Sn2OF5 (#12), (11-1) facet, top layer F, then F, F, Sn and F, from the bulk band edges
functional: DFT-HSE06
E_vac − E_CBM: 6.39 eV

ilmenite-type ZnSiO3 (R-3), (10-11) surface, ending in O over Si, from the bulk band edges
functional: DFT-r2SCAN
E_vac − E_CBM: 3.83 eV

zinc silicon nitride (ZnSiN2) (#122), (110) facet, top layer N, then ZnSi, from the bulk band edges
functional: DFT-r2SCAN
E_vac − E_CBM: 2.77 eV

ScSiSe3 (#148), (0001) facet, top layer 3 Se, then Si, from the bulk band edges
functional: r2SCAN+rVV10
E_vac − E_CBM: 4.91 eV